[ωB97M-V/SMD//B3LYP-D4] cleavage of the Si–N bond of the silicon nitride cluster model Si(NH2)F2-NH2 by H3PO4 in aqueous solution, plus 3 explicit H2O, etchant conc. 1 M, proceeding associatively (remark: this method missed its lab check): electronic energy of the third transition state relative to the separated reactants (H transfer) = -89.5 kJ/mol, electronic energy of the fourth intermediate relative to the separated reactants (adduct) = -138.9 kJ/mol, electronic energy of the fourth transition state relative to the separated reactants (Si-O forms) = -122.7 kJ/mol, electronic energy of the fifth intermediate relative to the separated reactants (adduct) = -166.4 kJ/mol, electronic energy of the fifth transition state relative to the separated reactants (2 H transfers) = -159.5 kJ/mol, electronic energy of the sixth intermediate relative to the separated reactants (adduct) = -181.9 kJ/mol
[ωB97M-V/SMD//B3LYP-D4] the aqueous oxidation of the Ge-H bond of GeF3-H by peracetic acid, 3 further explicit waters, etchant at 1 mol/L, multistep oxidation (remark: this method missed its lab check; probably too high, as this functional overestimates saddles with a long O-O bond): electronic energy of the third transition state relative to the separated reactants (Ge-O forms, H-O forms, Ge-H breaks, O-O breaks and 2 H transfers) = 52.9 kJ/mol
[ωB97M-V/SMD//B3LYP-D4] the aqueous cleavage of the Si-N bond of SiF3-NH2 (a cluster model of silicon nitride) by acid hydrolysis with H3O⁺, 3 further explicit waters, etchant at 1 mol/L, associative path (remark: this method missed its lab check; a structure keeps a stray imaginary mode; probably too high, as the hydronium must stay beside the bond): electronic energy of the third transition state relative to the separated reactants (H transfer) = -76.2 kJ/mol
[ωB97M-V/SMD//B3LYP-D4] the aqueous oxidation of the Ge-Si bond of GeH2(SiH3)-SiH3 (a cluster model of SiGe) by H2O2 with F⁻, 3 further explicit waters, etchant at 1 mol/L, its parts already together, multistep oxidation (remark: this method missed its lab check; no saddle was found, so a constrained structure stands in for it): electronic energy of the third transition state relative to the separated reactants (Si-O forms) = 15.0 kJ/mol
[ωB97M-V/SMD//B3LYP-D4] breaking of the Si-Sn bond in a cluster model of SiGeSn, SiF3-SnH3, on reaction with HF in the aqueous phase, plus 3 explicit H2O, etchant conc. 1 M, proceeding associatively (remark: this method missed its lab check; no saddle was found, so a constrained structure stands in for it): electronic energy of the third transition state relative to the separated reactants (Si-O forms and H transfer) = 3.4 kJ/mol
[ωB97M-V/SMD//B3LYP-D4] aqueous cleavage of the Sn-O bond of Sn(CH3)(OH)2-OSn(OH)2CH3 (a cluster model of a tin-oxo resist) by two HF, with 3 extra waters treated explicitly, 1 mol L⁻¹ preassembled etchant, metal first coordinates the incoming group (remark: this method missed its lab check; no saddle was found, so a constrained structure stands in for it; includes the metal's uptake of water; the metal may hold too few waters; forms with a further bridge, which can be much lower, were left out): electronic energy of the third transition state relative to the separated reactants (Sn-F forms) = -99.7 kJ/mol
[ωB97M-V/SMD//B3LYP-D4] aqueous cleavage of the Sb-O bond of Sb(OH)2-OSb(OH)2 (a cluster model of the native oxide of a III-V compound of Sb) by HF2⁻, plus 3 explicit H2O, etchant conc. 1 M, proceeding associatively (remark: this method missed its lab check; no saddle was found, so a constrained structure stands in for it): electronic energy of the third transition state relative to the separated reactants (Sb-O breaks) = -48.1 kJ/mol
[ωB97M-V/SMD//B3LYP-D4] reaction of the F⁻ anion with Sn(OH)3–OSn(OH)3 (model compound for SnO2) that cleaves the Sn–O linkage in water, 6 extra explicit H2O, [etchant] = 1 M, incoming ligand coordinates to the metal first (remark: this method missed its lab check; no saddle was found, so a constrained structure stands in for it; includes the metal's uptake of water; the metal may hold too few waters; forms with a further bridge, which can be much lower, were left out): electronic energy of the third transition state relative to the separated reactants (Sn-O breaks) = -138.5 kJ/mol
[ωB97M-V/SMD//B3LYP-D4] Ti-N scission by H2SO4 at an oxidized Ti nitride surface (aqueous, cluster model Ti(OH)3-NHTi(OH)3), with 3 extra waters treated explicitly, 1 mol L⁻¹ preassembled etchant, metal first coordinates the incoming group (remark: this method missed its lab check; no saddle was found, so a constrained structure stands in for it; includes the metal's uptake of water; the metal may hold too few waters; forms with a further bridge, which can be much lower, were left out): electronic energy of the third transition state relative to the separated reactants (Ti-N breaks) = -118.3 kJ/mol
[ωB97M-V/SMD//B3LYP-D4] breaking of the Si-O bond in a cluster model of SiO2, Si(OH)2F-OSiH3, on reaction with HF in the aqueous phase, no further explicit waters, etchant at 1 mol/L, associative path (remark: this method missed its lab check; the vibrations don't confirm a saddle): electronic energy of the third transition state relative to the separated reactants (Si-O breaks) = -22.5 kJ/mol
[ωB97M-V/SMD//B3LYP-D4] the aqueous cleavage of the Hf-O bond of Hf(OH)3-OTi(OH)3 (a cluster model of doped or mixed HfO2) by HF with H3O⁺, 3 further explicit waters, etchant at 1 mol/L, its parts already together, a path on which the metal first binds the new group (remark: this method missed its lab check; no saddle was found, so a constrained structure stands in for it; includes the metal's uptake of water; the metal may hold too few waters; forms with a further bridge, which can be much lower, were left out): electronic energy of the third transition state relative to the separated reactants (Hf-O breaks) = -143.0 kJ/mol
[ωB97M-V/SMD//B3LYP-D4] scission of the Si-N bond of Si(NH2)F2-NHSiH3 (a Si3N4 model cluster) by HF2⁻ in aqueous solution, plus 3 explicit H2O, etchant conc. 1 M, proceeding associatively (remark: this method missed its lab check; no saddle was found, so a constrained structure stands in for it): electronic energy of the third transition state relative to the separated reactants (Si-N breaks) = -40.2 kJ/mol